Calculated properties

crystal, symmetry, case, functional, remark, result
LiGe2As3, Cc, (021) surface, r2SCAN+rVV10, perhaps lowered by a distortion, surface formation energy 0.7 J m⁻²
Ag4Cd8Pb, "I4/mmm, tetragonal", -, r2SCAN meta-GGA, -, ρ_calc 9.36 g cm⁻³; ΔE vs. competing phases 14 meV atom⁻¹; cohesive energy E_c 1.80 eV/atom; DOS at the Fermi level 0.20 per eV per atom